{"formula": "Sr3Sb2O", "sg": "Pbam", "xc": "r²SCAN+rVV10", "mean Bader basin volume (Sr) [Å³]": 20.2, "mean Bader basin volume (Sb) [Å³]": 46.6, "mean Bader basin volume (O) [Å³]": 19.6}
{"formula": "BaZnP14", "sg": "Pnma", "xc": "r²SCAN", "distance to the next valence band [eV]": 0.00}
{"formula": "tetragonal Zn4Pd5Nb", "sg": "P4/mmm", "xc": "r²SCAN", "formation energy [eV/atom]": -0.5}
{"formula": "trigonal Pa2AsON", "sg": "P3m1", "xc": "r²SCAN", "volume [Å³/atom]": 18}
{"formula": "tetragonal ZnMgSr4", "sg": "P4/mmm", "xc": "r²SCAN", "width of hyperbolic range [eV]": 0.00, "mean interband ε2 from 800 to 2500 nm": 23}
{"formula": "orthorhombic Fe2C", "sg": "Pnnm", "xc": "r²SCAN", "field gradient Vzz (Fe) [×10²¹ V/m²]": -2.97, "field gradient's asymmetry (Fe)": 0.28, "field gradient Vzz (C) [×10²¹ V/m²]": -0.35, "field gradient's asymmetry (C)": 0.81}
{"formula": "Na4Ce2Br9", "sg": "P-3c1", "xc": "r²SCAN+U", "nearest neighbours (Ce–Br) [Å]": 2.95, "nearest neighbours (Na–Br) [Å]": 2.95}
{"formula": "trigonal MnCu2SbO4", "sg": "P-3m1", "xc": "r²SCAN+U", "magnetisation [T]": 0.42, "spin polarisation at Fermi level [%]": 78}